DFT results

Q: What does PBE give for trigonal As$_2$CrFe [P$\bar{3}$m1] (+1% (0001) biaxial strain)?
A: The lattice constant a is 3.679 Å, the lattice constant c is 5.193 Å, the density is 7.029 g/cm³, the mean distance to the nearest neighbour is 2.460 Å, the shortest distance from As to its first shell of neighbours is 2.428 Å and the longest distance from As to its first shell of neighbours is 2.555 Å.

Q: What does r2SCAN+rVV10 give for monoclinic PtS$_4$Zr [C2/m]?
A: The lattice constant a is 12.87 Å, the lattice constant b is 3.604 Å, the lattice constant c is 5.950 Å, the density is 5.445 g/cm³, the mean distance to the nearest neighbour is 2.447 Å and the β of the conventional cell is 113.6 °.

Q: What does r2SCAN give for BrCl$_2$CsPb perovskite [P4/mmm]?
A: The lattice constant a is 5.664 Å, the lattice constant c is 5.959 Å, the density is 4.264 g/cm³, the mean distance to the nearest neighbour is 3.096 Å, the shortest distance from Cl to its first shell of neighbours is 2.832 Å and the longest distance from Cl to its first shell of neighbours is 2.832 Å.

Q: What does PBE+U give for tetragonal CoF$_6$InV [P4$_2$nm]?
A: The lattice constant a is 5.030 Å and the lattice constant c is 10.12 Å.

Q: What does PBE give for monoclinic NiPt$_3$Si$_4$ [Pm] (-1% (001) biaxial strain)?
A: The lattice constant a is 5.445 Å, the lattice constant b is 3.534 Å, the lattice constant c is 6.007 Å, the density is 10.87 g/cm³, the mean distance to the nearest neighbour is 2.388 Å and the shortest distance from Si to its first shell of neighbours is 2.357 Å.

Q: What does LDA give for tetragonal GeSb$_2$Se$_4$ [I$\bar{4}$m2] (under 2 GPa)?
A: The lattice constant a is 5.555 Å, the lattice constant c is 10.92 Å, the density is 6.230 g/cm³, the mean distance to the nearest neighbour is 2.735 Å, the shortest distance from Se to its first shell of neighbours is 2.677 Å and the longest distance from Se to its first shell of neighbours is 2.817 Å.

Q: What does PBEsol give for rhombohedral AlIn$_2$O$_6$Sc [R3] (under 10 GPa)?
A: The lattice constant a is 5.210 Å, the lattice constant c is 13.72 Å, the density is 6.142 g/cm³, the mean distance to the nearest neighbour is 1.956 Å, the shortest distance from O to its first shell of neighbours is 1.885 Å and the longest distance from O to its first shell of neighbours is 2.244 Å.

Task: estimate the PBEsol result for Co5Ge2Si3 [C2/m] (-1.5% biaxial strain in the (001) plane).
Answer: lattice constant a 12.55 Å, lattice constant b 3.800 Å, lattice constant c 4.884 Å, density 7.919 g/cm³, mean distance to the nearest neighbour 2.344 Å and shortest distance from Ge to its first shell of neighbours 2.371 Å